First-principles data

Crystal, Space group, Method, Remark, Formation enthalpy [eV per atom]
Mg2PbSnS4, P2/m, DFT-PBEsol, -, -0.94
In4AlN4As, Imm2, SevenNet-l3i5 (machine-learned potential), -, -0.06
In4Te3N, No. 221, hybrid DFT (HSE06), doubtful: it includes the strain energy of another functional's geometry, 0.34
BeMg4Se2Te3, No. 44, hybrid DFT (HSE06), -, -1.04
Sn5S2Se2Te, No. 160, PET-OMat-S (machine-learned potential), -, -0.40
Mo2B3, No. 44, AM05, doubtful: it includes the strain energy of another functional's geometry, -0.49
MnCo2Pt, P4/mmm, DFT (r2SCAN), -, -0.23
MgCdHgS3, P-4m2, DFT-PBEsol, -, -0.75